HSE06 gives a vacancy–fluorine defect pair (Vac_Ge–F_i) in zinc-blende Si0.5Ge0.5 (F-43m) (an ordered alloy, charge -1, spin 1, about Cs symmetry, nucleus: Ge with 3 Si at 2.39 to 2.42 Å, with the most spin, mean of 3 alike) (remark: the isotropic part lacks core polarization) an a_iso(⁷³Ge) of -117 MHz and a b(⁷³Ge) (hyperfine tensor with A∥ = a + 2b) of -7.33 MHz.
DD-PBE0 on HSE06 geometries predicts that a vacancy–vacancy defect pair (Vac_Ge–Vac_Ge) in Ge (at the measured lattice, charge -1, spin 1/2, about Cs symmetry, nucleus: Ge with 3 Ge at 2.48 to 2.50 Å, with the most spin, mean of 2 alike) (remark: this charge is never the stable one; may be spin-contaminated; the isotropic part lacks core polarization) has an a_iso(⁷³Ge) of -102 MHz and a b(⁷³Ge) (hyperfine tensor with A∥ = a + 2b) of -5.29 MHz.
r²SCAN on HSE06 geometries gives a germanium–nitrogen defect pair (Ge_Si–N_O) in alpha-quartz SiO2 (P3221) (charge 0, spin 1/2, about C1 symmetry, nucleus: Ge with 3 O at 1.73 Å and 1 N at 1.80 Å, part of the defect, 1.8 Å from the atom with the most spin) (remark: the isotropic part lacks core polarization) an a_iso(⁷³Ge) of 22.6 MHz and a b(⁷³Ge) (hyperfine tensor with A∥ = a + 2b) of -0.66 MHz.
r²SCAN on HSE06 geometries predicts that a vacant germanium site (Vac_Ge) in quartz-type GeO2 (charge -3, spin 1/2, about C1 symmetry, nucleus: Ge with 4 O at 1.73 to 1.77 Å, 1.77 Å from the atom with the most spin) (remark: this charge is never the stable one; the isotropic part lacks core polarization) has an a_iso(⁷³Ge) of 27.6 MHz and a b(⁷³Ge) (hyperfine tensor with A∥ = a + 2b) of 0.51 MHz.